| Crystal | Symmetry | Theory | Remark | Formation energy referenced to the Cmcm phases of Cs2NiBi2 and Rb2NiBi2 [meV per atom] |
|---|---|---|---|---|
| CsRb3Ni2Bi4 | Amm2 | hybrid DFT (HSE06) | doubtful: it includes the strain energy of another functional's geometry | -8.156 |
| CsRbNiBi2 | Cmcm | DFT-PBEsol | - | -8.282 |